First-principles data

According to r2SCAN+SOC, neutral Sn on the Si site (site 4 of 4) in Sn3Si4 (C2/m, monoclinic) (42-atom host supercell, Si-rich regime) (remark: doubtful: it includes the strain energy of another functional's geometry) has a formation enthalpy of -0.81 eV. At the rev-vdW-DF2 level, the neutral S vacancy (site 2 of 2) in BaCu2GeS4 (P3121, trigonal) (24 atoms per supercell, pure elements as reference) (remark: doubtful: it includes the strain energy of another functional's geometry) shows a formation enthalpy of 2.00 eV. At the r2SCAN+SOC level, the neutral La vacancy in La2Zn5Al3 (P-4m2, tetragonal) (40 atoms per supercell, pure elements as reference) shows a formation enthalpy of 4.21 eV. At the SevenNet-l3i5 (machine-learned potential) level, the neutral In vacancy in InGa2Al3P6 (P3m1, trigonal) (48 atoms per supercell, pure elements as reference) shows a formation enthalpy of 2.57 eV.